the Σ37 (750)[001] symmetric tilt grain boundary in bcc W was studied in r2SCAN + Landauer transport (remark: this method missed its lab check), where its specific resistance equals 1.33 fΩ m², its mean electron reflection probability equals 52.2 % and its Landauer conductance per area equals 0.3935 ×10¹⁵ S/m². Within LAK + Landauer transport, the bcc Mo(110) / 12.5 N atoms per nm² / bcc Mo(110) junction (listed from the bottom up, close-packed rows parallel) (remark: the same calculation in r2SCAN missed its lab check on sharp joins of pure metals; an idealized interface) is found to have a specific resistance of 1.35 fΩ m², a mean electron reflection probability of 60.1 % and a Landauer conductance per area of 0.4452 ×10¹⁵ S/m². Within LAK + Landauer transport, the (20-25)[1-210] symmetric tilt grain boundary of hcp Ru (remark: the same calculation in r2SCAN missed its lab check) is found to have a specific resistance of 0.456 fΩ m², a mean electron reflection probability of 44.5 % and a Landauer conductance per area of 0.9765 ×10¹⁵ S/m². the Σ17 (334)[1-10] symmetric tilt grain boundary in fcc Ir was studied in PBEsol with spin–orbit coupling + Landauer transport (remark: the same calculation in r2SCAN missed its lab check), where its specific resistance equals 0.479 fΩ m², its mean electron reflection probability equals 46.8 % and its Landauer conductance per area equals 0.9770 ×10¹⁵ S/m². Within LAK + Landauer transport, the fcc Rh(111) / 2 atomic planes of rock-salt TiN(001) / fcc Rh(111) junction (listed from the bottom up, matched at 16:11:16 surface cells, strained by up to 1.6%, each crystal's close-packed rows turned from the last one's by 4° then 4°, the two leads aligned) (remark: the same calculation in r2SCAN missed its lab check on sharp joins of pure metals; an idealized interface) is found to have a specific resistance of 1.95 fΩ m², a mean electron reflection probability of 81.3 % and a Landauer conductance per area of 0.4175 ×10¹⁵ S/m². Within LAK + Landauer transport, the Σ85 (920)[001] symmetric tilt grain boundary in fcc Rh (remark: the same calculation in r2SCAN missed its lab check) is found to have a specific resistance of 0.357 fΩ m², a mean electron reflection probability of 46.1 % and a Landauer conductance per area of 1.291 ×10¹⁵ S/m². Within r2SCAN + Landauer transport, the Σ49 (9-14)[11-2] symmetric tilt grain boundary in bcc Nb (remark: this method missed its lab check; a lower structure may exist) is found to have a specific resistance of 0.787 fΩ m², a mean electron reflection probability of 60.0 % and a Landauer conductance per area of 0.7624 ×10¹⁵ S/m². the CsCl-type RhAl Σ3 (110)/(114)[1-10] asymmetric tilt boundary was studied in LAK + Landauer transport (remark: the same calculation in r2SCAN missed its lab check on pure metals' clean boundaries), where its specific resistance equals 4.46 fΩ m², its mean electron reflection probability (incident from the (110) grain) equals 63.4 %, its mean electron reflection probability (incident from the (114) grain) equals 66.5 % and its Landauer conductance per area equals 0.1458 ×10¹⁵ S/m². the bcc Ta(110) / hcp Ru(0001) junction (listed from the bottom up, matched at 9:11 surface cells, strained by up to 0.1%, each crystal's close-packed rows turned from the last one's by 5°) was studied in PBEsol with spin–orbit coupling + Landauer transport (remark: the same calculation in r2SCAN missed its lab check; an idealized interface), where its specific resistance equals 0.739 fΩ m², its mean electron reflection probability (incident from the lower Ta) equals 56.9 %, its mean electron reflection probability (incident from the upper Ru) equals 54.6 % and its Landauer conductance per area equals 0.7541 ×10¹⁵ S/m². the asymmetric (1 2 -5)/(-1 1 -4) GB (θ = 50°) in Ru2Al3 with the Os2Al3 structure was studied in r2SCAN + Landauer transport (remark: this method missed its lab check on pure metals' clean boundaries; a form of nearly equal energy has another resistance; may not be converged), where its specific resistance equals 2.97 fΩ m², its mean electron reflection probability (incident from the (1 2 -5) grain) equals 58.8 %, its mean electron reflection probability (incident from the (-1 1 -4) grain) equals 57.9 % and its Landauer conductance per area equals 0.1966 ×10¹⁵ S/m². Within PBEsol + Landauer transport, the Σ53 (720)[001] symmetric tilt grain boundary in fcc Cu (remark: the same calculation in r2SCAN missed its lab check) is found to have a specific resistance of 0.138 fΩ m², a mean electron reflection probability of 13.6 % and a Landauer conductance per area of 0.9868 ×10¹⁵ S/m². Within r2SCAN + Landauer transport, the Σ43 (335)[1-10] symmetric tilt grain boundary in CsCl-type RuAl (remark: this method missed its lab check on pure metals' clean boundaries) is found to have a specific resistance of 0.825 fΩ m², a mean electron reflection probability of 53.2 % and a Landauer conductance per area of 0.6455 ×10¹⁵ S/m².